Simulation summary

| crystal | symmetry | system | functional | remark | result |
|---|---|---|---|---|---|
| tetragonal Al3FeRu4 | P4/mmm | Mn incorporated on the Fe sublattice, 1 in 4 | DFT-HSE06 | doubtful: it includes the strain energy of another functional's geometry | substitution energy 0.1 eV |
| SnSe5 | C2/m | sheet, 1 layer | r2SCAN+D3(BJ) | - | electron affinity (EA) 5.1 eV |
| tetragonal Sn6MgCa | P4/mmm | Ta incorporated on the Ca sublattice, 1 in 4 | DFT (LDA) | doubtful: it includes the strain energy of another functional's geometry | substitution energy 3.1 eV |
| K2NiF4-type Ca2SiO4 | - | W incorporated on the Ca sublattice, 1 in 10 | BEEF-vdW | - | net spin magnetisation per cell 1.999 Bohr magnetons; highest spin moment of any atom 1.470 Bohr magnetons |
| orthorhombic ReWSe4 | Pmmn | - | DFT-r2SCAN | - | mean density of states in a window of roughly ±0.4 eV centred on EF 0.367 states/eV per atom |
| tetragonal Cu2RuTa | I4/mmm | - | DFT-PBEsol | - | softest optical mode frequency at q = 0 (negative if unstable) 141.6 cm^-1 |
| cubic VTa3 | Fm-3m | - | DFT-r2SCAN | - | atomic volume 17 Å³ per atom |
| tetragonal Co4LaCaP4 | P4/mmm | - | DFT-r2SCAN | - | lattice constant a 3.834 Å; cell length c 10.20 Å; crystallographic density Dx 5.964 g/cm3; mean nearest-neighbour (NN) spacing 2.382 Å; shortest nearest-neighbor distance 2.208 Å |